First-principles data

Crystal  Space group  Method  net spin moment [μB/atom]
monoclinic Hf<sub>4</sub>CoS<sub>8</sub>  C2/m, No. 12  DFT (r2SCAN)  0.14
NaBiMnSe3  P21/m  r2SCAN+rVV10  0.00
orthorhombic Cr<sub>6</sub>YSi<sub>6</sub>  Amm2, No. 38  DFT (r2SCAN)  0.00
trigonal PuHgRbCl<sub>6</sub>  P-31c, No. 163  r2SCAN+U  0.56
monoclinic FeSrPoO<sub>6</sub>  C2, No. 5  r2SCAN+U  0.44
trigonal Ti<sub>2</sub>LaBa<sub>3</sub>O<sub>9</sub>  P-3m1, No. 164  DFT (r2SCAN)  0.07
CrSe2  R3m  r2SCAN+rVV10  0.00
monoclinic NiCa<sub>2</sub>IO<sub>6</sub>  P2<sub>1</sub>/c, No. 14  r2SCAN+U  0.11
tetragonal Al<sub>3</sub>Pt<sub>12</sub>Cr  P4/mmm, No. 123  DFT (r2SCAN)  0.00
monoclinic EuLa<sub>2</sub>B<sub>10</sub>O<sub>19</sub>  C2, No. 5  DFT (r2SCAN)  0.22
Cu3S2Cl2  P2/m  DFT (r2SCAN)  0.00
V3O5F  P2/m  r2SCAN+U  0.44